Calculated properties

[DFT-PBEsol] Li3Ga2 (space group R-3m), (0001) surface, 18.4 Å film: surface energy γ = 1.90 J m⁻²
[DFT-PBE] HfZrN2 (space group #187), (11-20) slab, 9.4 Å thick (remark: doubtful: it includes the strain energy of another functional's geometry): surface energy γ = 2.50 J m⁻²